r2SCAN+SOC predicts that Sc₃Y₂SiTe₅ [C2/m, monoclinic] has an electronic density of states near the Fermi level (within about 0.4 eV) of 0.297 states/eV per atom.

PBEsol+DMFT gives SrCuCrS3 [P21/m] a largest persistent d-electron local moment in the paramagnet of 3.108 Bohr magnetons and a largest instantaneous d-electron local moment of 3.309 Bohr magnetons.

hybrid DFT (HSE06) predicts that AlInZr₂ (110) [Pmmm, orthorhombic] (7.5 Å film) has a work function φ of 4.13 eV.

DFT (PBEsol) predicts that Pb₅S₃Se₂ (110) [I4/mmm, tetragonal] (12.0 Å film) has a calculated lowest direct bandgap of 0.972 eV.

rev-vdW-DF2 predicts that Ni₄La₂GeSb₃ [P-4m2, tetragonal] has an electronic density of states near the Fermi level (within about 0.4 eV) of 0.550 states/eV per atom.

hybrid DFT (HSE06) predicts that the (101) surface of Ag2In2Sn [P4/mbm] (9.1 Å film) has a calculated VBM–CBM gap of 0.00 eV.

DFT (PBEsol) gives WTiN₂ [P3m1, trigonal] a volume of 11.7 Å³ per atom.

MACE-MPA-0 (machine-learned potential) predicts that Si substituting for P (next to 2 Al and 2 Ga) in Al₃GaP₂Sb₂ [Cm, monoclinic] (1 in 12) has a substitution energy E_sub of 1.36 eV.

DFT (PBEsol) predicts that SnSc₃O [P4/mbm, tetragonal] has an electronic density of states near the Fermi level (within about 0.2 eV) of 0.874 states/eV per atom, a Hill shear modulus of 40.51 GPa, a modulus of elasticity (Hill average) of 107.7 GPa, a C11 of 185.1 GPa, a C12 of 67.32 GPa and a C13 of 87.16 GPa.

DFT (r2SCAN) gives the (001) surface of Pb8Te [I4/mmm] (7.5 Å film) a specific surface energy of 0.33 J m⁻².

hybrid DFT (HSE06) predicts that Si substituting for Cu in infinite-layer CuSrO₂ [P4/mmm, tetragonal] (25% Si) has an electronic density of states near the Fermi level (within about 0.4 eV) of 0.158 states/eV per atom.

HSE12 predicts that the (110) surface of K2YO6I [Fm-3m] (8.7 Å film) has a valence band maximum below the vacuum level of 6.77 eV.